Calculated properties

orthorhombic AgMg2InS4 (space group Pmn21, #31) by G0W0@r2SCAN → G0W0 onset of fast impact ionisation for electrons 8.18 eV, G0W0 onset of fast hole-initiated impact ionisation 11.8 eV, G0W0 quasiparticle lifetime of electrons 15 eV above the conduction band minimum 0.68 fs, calculated E_g (G0W0, as used in the ionization rates) 3.33 eV
monoclinic Na4P2S6 (space group C2/m, #12) by G0W0@r2SCAN → G0W0 onset of fast impact ionisation for electrons 7.61 eV, calculated E_g (G0W0, as used in the ionization rates) 4.92 eV, G0W0 onset of fast hole-initiated impact ionisation 9.0 eV, G0W0 quasiparticle lifetime of electrons 15 eV above the conduction band minimum 0.81 fs
sp-BeP2N4 by G0W0@r2SCAN → G0W0 onset of fast impact ionisation for electrons 12.21 eV, calculated E_g (G0W0, as used in the ionization rates) 5.75 eV, G0W0 onset of fast hole-initiated impact ionisation 8.6 eV, G0W0 quasiparticle lifetime of electrons 15 eV above the conduction band minimum 3.41 fs
cubic ordered ZnSe0.875S0.125 (space group F-43m, #216) by G0W0@r2SCAN → G0W0 onset of fast impact ionisation for electrons 8.03 eV, calculated E_g (G0W0, as used in the ionization rates) 2.66 eV, G0W0 onset of fast hole-initiated impact ionisation 12.6 eV, G0W0 quasiparticle lifetime of electrons 15 eV above the conduction band minimum 0.68 fs
monoclinic Li2Sn2S3 (space group C2/m, #12) by G0W0@r2SCAN → G0W0 onset of fast impact ionisation for electrons 5.47 eV, calculated E_g (G0W0, as used in the ionization rates) 0.99 eV, G0W0 onset of fast hole-initiated impact ionisation 4.9 eV, G0W0 quasiparticle lifetime of electrons 15 eV above the conduction band minimum 0.49 fs
double perovskite Cs2AgAsCl6 (space group Fm-3m, #225) by G0W0@r2SCAN → G0W0 onset of fast impact ionisation for electrons 7.6 eV, calculated E_g (G0W0, as used in the ionization rates) 2.43 eV, G0W0 onset of fast hole-initiated impact ionisation 5.3 eV, G0W0 quasiparticle lifetime of electrons 15 eV above the conduction band minimum 1.48 fs
monoclinic Ca2BeN2 (space group P21/c, #14) by G0W0@r2SCAN → G0W0 onset of fast impact ionisation for electrons 6.61 eV, G0W0 onset of fast hole-initiated impact ionisation 12.9 eV, G0W0 quasiparticle lifetime of electrons 15 eV above the conduction band minimum 0.52 fs, calculated E_g (G0W0, as used in the ionization rates) 3.64 eV
orthorhombic GaCl2 (space group Pnna, #52) by G0W0@r2SCAN → G0W0 onset of fast impact ionisation for electrons 8.65 eV, calculated E_g (G0W0, as used in the ionization rates) 7.00 eV, G0W0 onset of fast hole-initiated impact ionisation 13.2 eV, G0W0 quasiparticle lifetime of electrons 15 eV above the conduction band minimum 1.04 fs